Calculated properties

P21/c monoclinic phase of Hf0.5Zr0.5O2 with Ca dopants at 3.12% of cation sites and charge-neutralizing O vacancies at 1.56% of sites, stress-free, one quasi-random Zr16Hf15CaO63 cell by DFT (LDA) -> ⟨ε^S⟩, static relative permittivity 18.2, lowest principal static κ at fixed strain 15.0, middle principal static relative permittivity at fixed strain 19.1, largest principal static relative permittivity ε^S 20.6
tetragonal HfO2 (P42/nmc) whose cation sites are 12.5% Gd and 6.25% Ti and whose O sites are 3.12% vacant for charge compensation, stress-free, one quasi-random Hf26Gd4Ti2O62 cell by DFT-PBEsol (remark: the same calculation in r2SCAN+rVV10 missed its lab check; the tetragonal cell is distorted, and is tetragonal only on average; nearer to cubic than to tetragonal) -> ⟨ε^S⟩, static relative permittivity 24.6, lowest principal static κ at fixed strain 21.6, middle principal static relative permittivity at fixed strain 25.3, largest principal static relative permittivity ε^S 26.8
Hf0.5Zr0.5O2 in the tetragonal P42/nmc phase with 6.25% titanium substitution on the cation sublattice, clamped to the polar phase's (111) plane at +3% biaxial strain, in its own lowest orientation, one quasi-random Hf15Zr15Ti2O64 cell by DFT-PBEsol (remark: the same calculation in r2SCAN+rVV10 missed its lab check; the tetragonal cell is distorted, and is tetragonal only on average) -> ⟨ε^S⟩, static relative permittivity 41.1, out-of-plane static dielectric constant (constant strain, fourfold axis ~55° from the surface normal) 28.6, lowest principal static κ at fixed strain 18.8, middle principal static relative permittivity at fixed strain 31.3, largest principal static relative permittivity ε^S 73.1
tetragonal HfO2:La,Nb (P42/nmc, 3.12% La and 3.12% Nb relative to all cations), stress-free, one quasi-random Hf30LaNbO64 cell by DFT-PBEsol (remark: the same calculation in r2SCAN+rVV10 missed its lab check; the tetragonal cell is distorted, and is tetragonal only on average) -> ⟨ε^S⟩, static relative permittivity 30.8, lowest principal static κ at fixed strain 19.6, middle principal static relative permittivity at fixed strain 36.1, largest principal static relative permittivity ε^S 36.7
vacancy-compensated 12.5 cation% Al-doped HfO2 in the polar Pca21 structure (3.12% of O sites vacant, dopants grouped on neighbouring cation sites), stress-free, Hf28Al4O62 cell by DFT-HSE06 -> ⟨ε^S⟩, static relative permittivity 19.9, static dielectric constant for E ∥ a (long axis), clamped cell 17.2, ε22(0), electronic plus ionic, at fixed strain 21.0, ε33^S (static, polar axis c) 21.4
P21/c monoclinic phase of ZrO2 with Sb dopants at 6.25% of cation sites and charge-neutralizing O vacancies at 1.56% of sites, stress-free, one quasi-random Zr30Sb2O63 cell by DFT (LDA) -> ⟨ε^S⟩, static relative permittivity 20.7, lowest principal static κ at fixed strain 17.5, middle principal static relative permittivity at fixed strain 21.6, largest principal static relative permittivity ε^S 23.0
tetragonal (P42/nmc) ZrO2 with Si on 6.25% of the cation sites, clamped to the polar phase's (001) plane at -2% biaxial strain, in its own lowest orientation, one quasi-random Zr30Si2O64 cell by r²SCAN+rVV10 (remark: this method missed its lab check) -> ⟨ε^S⟩, static relative permittivity 34.3, out-of-plane static dielectric constant (constant strain, c axis in plane) 42.6, lowest principal static κ at fixed strain 19.5, middle principal static relative permittivity at fixed strain 39.2, largest principal static relative permittivity ε^S 44.2
HfO2 in the tetragonal P42/nmc phase with 12.5% titanium substitution on the cation sublattice, clamped to the polar phase's (001) plane at 0% biaxial strain, in its own lowest orientation, one quasi-random Hf28Ti4O64 cell by DFT-PBEsol (remark: the same calculation in r2SCAN+rVV10 missed its lab check; the tetragonal cell is distorted, and is tetragonal only on average) -> ⟨ε^S⟩, static relative permittivity 39.5, out-of-plane static dielectric constant (constant strain, c axis in plane) 48.4, lowest principal static κ at fixed strain 19.4, middle principal static relative permittivity at fixed strain 46.8, largest principal static relative permittivity ε^S 52.2